Calculated properties

At the ωB97M-V//r2SCAN+rVV10 level, (dimethylamino)trimethylsilane adsorbed on methyl-functionalized amorphous SiO2 (model of SiOCH) with 2.8 Si-CH3/nm² and 1.4 OH/nm² (in-plane cell area 1.45 nm²) (remark: not checked against measurements; one patch of a glass that a learned potential made; the slab may have a lower form) shows a molecular adsorption energy (negative if bound) of -0.82 eV.